Formula, System, Method, Remark, O 1s XPS binding energy referred to the vacuum level of the surface before adsorption and calibrated to a single measured peak [eV], ΔBE(O 1s) vs. the substrate peak [eV]
amorphous SiO2 with 4.1 OH per nm², "surface O atom (bonded to Si, and to Hf of the adsorbate; 0.5 Å below the adsorbate-free surface's top heavy atom; one of 3 alike) beside the adsorbed product of the step O-H* + (O)2HfCl2* → (O)3HfCl* + HCl (earlier: HfCl4 binds at O-H and loses Cl as HCl, then the grafted group loses Cl as HCl to another O-H), coverage 0.69 per nm²", PBEsol ΔSCF on r2SCAN+rVV10 geometries, "its lab check passed, but had no case like this; one small patch, and a learned potential made the glass; the surface is metastable, as it has a lower form; the product may have lower forms", 537.45, -0.71